{"formula": "GaAu (1 1 0) surface", "sg": "Pnma, No. 62", "case": "9.3 Å film", "xc": "r2SCAN+SOC", "work function [eV]": 4.43}